According to r2SCAN, Y6Bi17VO36 [P1] (remark: the magnetic order is undecided) has a net spin moment of 0.03 μ_B/atom.
At the r²SCAN+rVV10 level, AlCa3N3 [No. 14] shows a net spin moment of 0.00 μ_B/atom.
At the r²SCAN+rVV10 level, CdMg4Se5 [No. 160] shows a net spin moment of 0.00 μ_B/atom.
According to r2SCAN, nordenskiöldine (CaSnB2O6) has a net spin moment of 0.00 μ_B/atom.
According to r2SCAN, CoFe2Mn [No. 139] has a net spin moment of 0.69 μ_B/atom.
At the r²SCAN+rVV10 level, HfAl2Ge [I4/mmm] shows a net spin moment of 0.00 μ_B/atom.
According to HSE06, Ta4Nb7O24(PO4)F4 [Cmm2] has a net spin moment of 0.00 μ_B/atom.
According to r2SCAN, Cu8Ga7OsO16 [P1] (remark: the magnetic order is undecided) has a net spin moment of 0.03 μ_B/atom.
At the r2SCAN level, MoRu6In5 [Cmmm] shows a net spin moment of 0.00 μ_B/atom.
At the HSE06+D3 level, Cd4TeSe3 [Pmm2] shows a net spin moment of 0.00 μ_B/atom.
According to r2SCAN, TbSrF5 [No. 14] (remark: 4f moments left out) has a net spin moment of 0.00 μ_B/atom.
At the r²SCAN+rVV10 level, Bi2Pd3S2 [No. 12] shows a net spin moment of 0.00 μ_B/atom.
At the r2SCAN level, Nb3NiS6 [No. 182] shows a net spin moment of 0.00 μ_B/atom.
According to r²SCAN+rVV10, RbCaH3 [Pm-3m] has a net spin moment of 0.00 μ_B/atom.
According to r²SCAN+rVV10, wurtzite-derived Zn2SbN3 has a net spin moment of 0.00 μ_B/atom.
At the B3LYP level, Al16Cu15NaSe24S8 [No. 1] shows a net spin moment of 0.00 μ_B/atom.
At the r2SCAN level, Tm6Fe2Tl [Immm] (remark: 4f moments left out) shows a net spin moment of 0.25 μ_B/atom.
At the r2SCAN level, NiPdSi2 [Pmc21] shows a net spin moment of 0.00 μ_B/atom.
According to r2SCAN, Li2SrPbO4 [I-42m] has a net spin moment of 0.00 μ_B/atom.
According to HSE06+D3, TaKOCl4 [No. 5] has a net spin moment of 0.00 μ_B/atom.
According to r2SCAN, GaZnCuSe3 [No. 21] has a net spin moment of 0.00 μ_B/atom.
At the HSE06 level, Al2Ag2SeS3 [No. 5] shows a net spin moment of 0.00 μ_B/atom.
At the r2SCAN level, Li3Cu13 [Amm2] shows a net spin moment of 0.00 μ_B/atom.
According to r2SCAN, Pd2La2Ge [No. 15] has a net spin moment of 0.00 μ_B/atom.
At the rev-vdW-DF2 level, GaPt11S24 [No. 148] shows a net spin moment of 0.00 μ_B/atom.
According to r2SCAN, Hf3Zr2Ni2 [C2/c] has a net spin moment of 0.00 μ_B/atom.
According to r2SCAN, Sc5AsTe5 [No. 12] has a net spin moment of 0.00 μ_B/atom.
At the HSEsol level, Al12CuAg11Se12S12 [No. 1] shows a net spin moment of 0.00 μ_B/atom.
At the r2SCAN level, tetragonal NbNaO3 [No. 127] shows a net spin moment of 0.00 μ_B/atom.
At the r²SCANh level, Zn2CdMg28GeO32 [No. 139] shows a net spin moment of 0.00 μ_B/atom.
At the r2SCAN level, La3BiS6 [R-3] shows a net spin moment of 0.00 μ_B/atom.
According to rev-vdW-DF2, HfTaSe [P4/nmm] has a net spin moment of 0.00 μ_B/atom.